Q: What does DFT (r2SCAN) give for Mg3AuAl3Si2 (P-62m)?
A: The Au 5d partial density of states at the Fermi level per eV per Au atom is 0.065, the Al 3p partial density of states at the Fermi level per eV per Al atom is 0.17 and the Si 3p partial density of states at the Fermi level per eV per Si atom is 0.16.